First-principles data

We ran r2SCAN-D4//PBE0-D3(BJ) on the gas-phase reaction Fe(guan)3 → Fe(guan)2 + guan (guan: N,N'-diisopropyl-2-dimethylamidoguanidinato) (remark: not checked against measurements; a ground state's spin is unsure) and found that its bond dissociation enthalpy at 298 K is 178.2 kJ/mol. We ran ωB97M(2)//PBE0-D3(BJ) on the gas-phase reaction CrO2 → CrO + O (remark: not checked against measurements) and found that its bond dissociation enthalpy at 298 K is 562.5 kJ/mol. We ran PBE0-D3(BJ) on the gas-phase reaction SbCl3(CO) → SbCl3 + CO (remark: not checked against measurements; a ligand is only loosely held) and found that its bond dissociation enthalpy at 298 K is 9.3 kJ/mol and its entropy of reaction, ΔS_rxn (T = 298 K, P = 1 bar) is 107 J/(mol K). We ran CCSD(T)//PBE0-D3(BJ) on the gas-phase reaction Zn(dmap)2 → Zn(dmap) + dmap (dmap: 1-dimethylamino-2-propoxo) (remark: not checked against measurements) and found that its bond dissociation enthalpy at 298 K is 448.6 kJ/mol. We ran r2SCAN-D4//PBE0-D3(BJ) on the gas-phase reaction Ni(PMe3)3 → Ni(PMe3)2 + PMe3 (remark: this method missed its lab check) and found that its bond dissociation enthalpy at 298 K is 157.9 kJ/mol. When the gas-phase reaction NHCl2 → NHCl + Cl is calculated with r2SCAN-D4//PBE0-D3(BJ) (remark: not checked against measurements), the bond dissociation enthalpy at 298 K is 186.6 kJ/mol. We ran ωB97M(2)//PBE0-D3(BJ) on the gas-phase reaction SnMe3(OCH2CF3) → SnMe3 + OCH2CF3 (remark: not checked against measurements) and found that its bond dissociation enthalpy at 298 K is 372.8 kJ/mol. When the gas-phase reaction RuO3 → RuO2 + O is calculated with ωB97M-V//PBE0-D3(BJ) (remark: not checked against measurements; unsure, as CCSD(T) disagrees), the bond dissociation enthalpy at 298 K is 377.0 kJ/mol, the Gibbs free energy change of the reaction at 298 K and 1 bar is 335 kJ/mol, the Gibbs free energy change of the reaction at 500 K and 1 bar is 306 kJ/mol and the Gibbs free energy change of the reaction at 700 K and 1 bar is 277 kJ/mol. We ran PBE0-D3(BJ) on the gas-phase reaction Zr(NMe2)3(NEtMe) → Zr(NMe2)2(NEtMe) + NMe2 (remark: not checked against measurements) and found that its bond dissociation enthalpy at 298 K is 355.0 kJ/mol and its entropy of reaction, ΔS_rxn (T = 298 K, P = 1 bar) is 198 J/(mol K). When the gas-phase reaction MoOBr4 → MoOBr3 + Br is calculated with CCSD(T)//PBE0-D3(BJ), the bond dissociation enthalpy at 298 K is 128.0 kJ/mol. We ran ωB97M-V//PBE0-D3(BJ) on the gas-phase reaction RhBr2 → RhBr + Br (remark: not checked against measurements; unsure, as CCSD(T) disagrees; spin-orbit coupling is treated only roughly) and found that its bond dissociation enthalpy at 298 K is 231.5 kJ/mol, its Gibbs free energy change of the reaction at 298 K and 1 bar is 195 kJ/mol, its Gibbs free energy change of the reaction at 500 K and 1 bar is 168 kJ/mol and its Gibbs free energy change of the reaction at 700 K and 1 bar is 141 kJ/mol. We ran ωB97M(2)//PBE0-D3(BJ) on the gas-phase reaction W(NEtMe)5 → W(NEtMe)4 + NEtMe (remark: not checked against measurements) and found that its bond dissociation enthalpy at 298 K is 194.1 kJ/mol.